clean Si(001)-2×1 with rebonded SB steps, reaction AsH2C(CH3)3(g) → AsHC(CH3)3* + H* (dissociative adsorption) at two neighbouring rebonded atoms at a step's foot (bare Si and bare Si), 4.73 nm² cell by RPBE//r2SCAN+rVV10 (remark: not checked against measurements; a structure isn't fully relaxed; its electronic state is in doubt; the steps were kept buckled, though a level form with spins is lower in some methods) → ΔE_rxn from the separated reactants to the product -1.73 eV
amorphous mixed oxide of indium, gallium and zinc in the atomic proportions 3:1:2, O atom (bonded to 1 In, 1 Ga and 1 Zn; 3.17 Å from the defect) at interstitial H (charge -1; as H on metal; nearest metals Zn at 1.8 Å, In at 1.9 Å, In at 2.8 Å, Zn at 3.1 Å and Ga at 3.3 Å) by HSE06 on r2SCAN geometries (remark: such values missed their lab check; a learned potential made the glass; usually not the lowest form at this charge; the sign means little, as η is near 1) → ¹⁷O quadrupolar coupling constant C_Q -5.05 MHz
dissociative electron attachment to gas-phase CHF2OCH3 yielding rearranged CH3OCF2⁻ and H, parent molecule: difluoromethyl methyl ether by B2GP-PLYP-D3(BJ)//ωB97X-D3(BJ) (remark: not checked against measurements) → thermochemical threshold Eth(0 K) 0.43 eV
RuO4 on clean RuO2(110), intact molecule, surface coverage 0.85 nm^-2 by r2SCAN+rVV10 (remark: the slab's magnetism is unchecked; the slab's magnetism is probably much exaggerated) → shortest O_ads–Ru_surf bond distance 1.96 angstrom, largest change in Ru–O bond distance upon adsorption 0.114 angstrom
Cu2O(100) surface bearing 5.6 bridging OH groups per nm², representing the native oxide of copper, reaction OH* + Hacac → acac* + H2O (Hacac = acetylacetone (enol)), 1.43 nm² periodic slab model by r2SCAN+rVV10 (remark: not checked against measurements) → adsorbed-product state energy with respect to the isolated reactants -0.52 eV, reaction energy including product desorption, relative to the separated reactants -0.26 eV, desorption energy of the gaseous by-product 0.25 eV
anatase TiO2 in I41/amd, Ni on Ti's site, in its lowest form at each charge by DFT-HSE06 (remark: the supercell may bias an open shell's anisotropy; not checked against measurements) → linear strain dependence of the formation energy under in-plane biaxial tension on (001), defect charge -1, Fermi level pinned at the valence band edge -111 meV/%, rate of change of formation energy with axial tensile strain, stress applied along [100] only, charge -1, electron chemical potential at the valence band maximum -44 meV/%
gas-phase reaction Al(acac)I2 → Al(CH3C(O)CHC(CH2)O)I2 + H, acac: acetylacetonate by CCSD(T)//PBE0-D3(BJ) (remark: not checked against measurements) → ΔHr(T = 298 K) 393.9 kJ mol⁻¹
W5Si3 in I4/mcm, Si antisite on the W site, site of multiplicity 16 and site symmetry m.. by RPBE + dilute-defect thermodynamics with r2SCAN vibrations (remark: not checked against measurements) → log₁₀ of the thermal-equilibrium defect concentration per lattice site at 400 °C at exact stoichiometry -13.6, lg cd at thermal equilibrium, 400 °C, +0.2 at.% Si off stoichiometry, cd per lattice site -10.2, lg cd at thermal equilibrium, 400 °C, +0.2 at.% W off stoichiometry, cd per lattice site -14.9